First-principles data

pristine TiN(100), reaction [C4H9O3P]H* + MoCl5 → [C4H9O3P]MoCl4* + HCl at a full inhibitor layer of butylphosphonic acid (bound by BuPO3H2 → PC4H10O3* + ½ H2; 5.6 per nm²), less one molecule per cell,, 1.78 nm² supercell, gas pressure 10 Pa / transition-state theory on r2SCAN+rVV10 (remark: not checked against measurements; an unconfirmed saddle; each molecule is taken to wait as the bound ion; with estimated vibrations) / log10 of the reactive uptake coefficient at 400 °C -1.6
Mo (110), bare, reaction MoOF4 → MoOF3* + F* at a full inhibitor layer of acetylacetone (enol) (bound by Hacac → C5H7O2* + ½ H2; 3.3 per nm²), less one molecule per cell,, 1.54 nm² supercell, gas pressure 10 Pa / transition-state theory on r2SCAN+rVV10 (remark: not checked against measurements; an upper limit; with estimated vibrations) / log10 of the reactive uptake coefficient at 400 °C 0.0
W (110), bare, reaction SiH3(NiPr2) → SiH2(NiPr2)* + H* (SiH3(NiPr2) = (diisopropylamino)silane) at a full inhibitor layer of (dimethylamino)trimethylsilane (bound by SiMe3(NMe2) → SiC5H14N* + ½ H2; 2.0 per nm²), 1.48 nm² supercell, gas pressure 10 Pa / transition-state theory on optB88-vdW//r2SCAN+rVV10 (remark: not checked against measurements; an unconfirmed saddle; the inhibitors move aside, over an unknown barrier; with estimated vibrations) / log10 of the reactive uptake coefficient at 250 °C 0.0